Simulation summary

* reaction Ru(CH3)Cp(CO)2* → RuCp(CO)2* + CH3* on Ru(0001) precovered with 7.5 CO per nm², 1.59 nm² cell: harmonic transition-state theory on RPBE//rev-vdW-DF2 (remark: may be too fast, as any rise to the separated fragments isn't counted) log10 of the reactive uptake coefficient at 300 °C, excluding site blocking by the layer -23.1